According to r2SCAN with HSE06 band edges, Ni on Hf's site in orthorhombic-I HfO2 [Pbca] (in the growth that favours it most) (remark: further charges may be stable) has a formation energy at the VBM for charge state -2 of 6.48 eV, a formation energy at the VBM for charge state -3 of 11.79 eV and a formation energy at the VBM for charge state -4 of 16.99 eV.
At the r2SCAN with spin–orbit coupling level, MoCr2Si [P42/mmc] shows a magnetocrystalline anisotropy energy per unit volume of 0.29 MJ/m³ and a MAE of 0.047 meV per magnetic atom.
According to r2SCAN with spin–orbit coupling, electrons in the conduction band of Ba₂MgSbAs [No. 36] has a maximum power factor divided by relaxation time at 600 K of 17 ×10¹⁰ W/(m K² s).
At the r2SCAN with spin–orbit coupling level, p-type transport in ScV₃O₉ [No. 15] (remark: The holes are so heavy that they may hop rather than move in bands, which the calculation assumes) shows a maximum power factor divided by relaxation time at 600 K of 10 ×10¹⁰ W/(m K² s) and a maximum power factor divided by relaxation time at 900 K of 11 ×10¹⁰ W/(m K² s).
At the r2SCAN with spin–orbit coupling level, holes in RbSrCl3 [Pnma] (remark: The holes are so heavy that they may hop rather than move in bands, which the calculation assumes) shows a maximum power factor divided by relaxation time at room temperature of 4.8 ×10¹⁰ W/(m K² s) and a maximum power factor divided by relaxation time at 600 K of 6.7 ×10¹⁰ W/(m K² s).
According to r2SCAN+rVV10, C₁₂H₂₀CoN₁₀O₆ [No. 2] has an average Bader volume of Co of 9.2 Å3, an average Bader volume of C of 9.7 Å3, an average Bader volume of O of 17.5 Å3, an average Bader volume of N of 13.7 Å3 and an average Bader volume of H of 3.4 Å3.
According to HSE, KTlCu₂F₆ [No. 225] has a calculated electronic band gap of 2.37 eV.
At the r²SCAN level, PdV₄S₈ [No. 119] shows a maximum ρλ over the transport axes of 99.7 ×10⁻¹⁶ Ω m² and a spin polarization of the current of -68 %.
At the r2SCAN+rVV10 shifted to the HSE06 gap level, Na₅AuSb₂ [No. 166] shows an α at 589 nm (direct transitions only) of 23 per μm.
According to r2SCAN+rVV10, amorphous As₀.₁₉Te₀.₃₄Se₀.₄₇ has a ΔEf of 0.040 eV per atom.
According to r2SCAN with HSE06 band edges, Mg on In's site in Zn3InGaO6 [R3m] (in the growth that favours it most) (remark: further charges may be stable) has a formation energy (EF = Eg/2) of 1.28 eV.
At the r2SCAN+rVV10 level, VTe₂ [No. 194] shows a maximum ρλ over the transport axes of 87.0 ×10⁻¹⁶ Ω m² and a spin polarization of the current of -30 %.
At the DD-RSH-CAM level, Vac_Al in CaAlSiO₄F [No. 15] (remark: further charges may be stable) shows a (-/0) CTL above the VBM of 2.89 eV, a (-/0) CTL below the CBM of 6.73 eV, a (2-/-) CTL above the VBM of 3.87 eV and a (2-/-) CTL below the CBM of 5.76 eV.
At the r2SCAN+rVV10 level, Cs₂LiNpCl₆ [No. 225] shows a cell volume per atom of 29.3 Å³/atom.
According to r2SCAN+rVV10 with HSE06 band edges, S_F in SrBiS₂F [No. 129] (at the defect's most favorable μ limit) (remark: By its imaginary polar vibration the perfect crystal would distort at 0 K, and these numbers are for the undistorted form) has a formation energy at the VBM for charge state 0 of 2.85 eV.
According to r2SCAN with HSE06 band edges, Mn_Cu in Ag₃Cu₃P₂S₈ [No. 1] (lattice site 1a (0.49 0.86 0.75), growth environment most favourable for its incorporation) has a formation energy (EF = Eg/2) of 1.00 eV.
At the r2SCAN+rVV10 level, K₃Na₂AuP₂ [No. 194] shows an abs(CQ) for Au of 894 MHz and a highest NQR transition frequency for Au of 447 MHz.
At the r2SCAN with HSE06 band edges level, vanadium on the W site in Ba₂SrWO₆ [No. 148] (at the defect's most favorable μ limit) shows a formation energy at the VBM for charge state +2 of -0.51 eV, a formation energy at the VBM for charge state +1 of 0.32 eV and a formation energy at the VBM for charge state 0 of 2.10 eV.
At the r²SCAN level, Mo3S4 [P-1] shows a θCW of 6.9 K.
At the r2SCAN with spin–orbit coupling level, FeNbTe₂ [No. 14] shows an orbital magnetic moment of iron with spins along [1 0 0.21] of 0.077 Bohr magnetons, an orbital magnetic moment of niobium with spins along [1 0 0.21] of 0.007 Bohr magnetons and a m_orb(Nb) for M ∥ b of 0.000 Bohr magnetons.
At the r²SCAN level, BaIn₄ [No. 2] shows a second-order elastic constant C66 of 13.4 GPa and a second-order elastic constant C16 of -1.0 GPa.
At the r²SCAN level, the 193Ir Mössbauer spectrum of Ba2IrCuGa6 [R-3m] shows an Ir Mössbauer ΔEQ of 1.33 mm/s, an electric field gradient Vzz at Ir of 8.62 ×10²¹ V/m² and a (Vxx − Vyy)/Vzz at the Ir site of 0.01.
According to r2SCAN with spin–orbit coupling, Fe(SeO₄)F [No. 15] has a magnetocrystalline anisotropy energy per unit volume of 0.085 MJ/m³ and a MAE of 0.048 meV per magnetic atom.
At the r2SCAN+rVV10 level, Ba₂Au₂Bi [No. 71] shows an electric field gradient Vzz at Au of 37.2 ×10²¹ V/m² and a (Vxx − Vyy)/Vzz at the Au site of 0.35.